Computed values

Task: estimate the HSE06 result for a Ru_Ti center in antiferrodistortive strontium titanate (charge +2, spin 1, about C1 symmetry, nucleus: Sr with 12 O at 2.65 to 2.86 Å, 3.4 Å from the atom with the most spin) (remark: some of the distortion may be the host's own; the isotropic part lacks core polarization).
Answer: smallest-magnitude principal value of the ⁸⁷Sr hyperfine tensor -0.51 MHz, principal HFCC A(⁸⁷Sr), intermediate in magnitude -0.62 MHz and ⁸⁷Sr A-tensor principal value A3 (ordered by increasing magnitude) -1.12 MHz